| formula | space group | case | theory | phonon-limited resistivity at 300 K along the best direction in r2SCAN, with any correction for spin-orbit coupling [μΩ cm] | ratio of the highest to the lowest resistivity by direction in r2SCAN, with any correction for spin-orbit coupling | phonon-limited resistivity at 77 K by Ziman's formula [μΩ cm] | rise of the phonon-limited resistivity with temperature at 300 K in r2SCAN, with any correction for spin-orbit coupling [% per K] | Drude lifetime of the electrons at 300 K in r2SCAN, with any correction for spin-orbit coupling [fs] | plasma energy in r2SCAN, with any correction for spin-orbit coupling [eV] |
|---|---|---|---|---|---|---|---|---|---|
| hexagonal Zr3YB8 | P6/mmm, no. 191 | spin-orbit: if heavy | r²SCAN | 9.30 | 1.41 | 0.53 | 0.506 | 28.8 | 4.06 |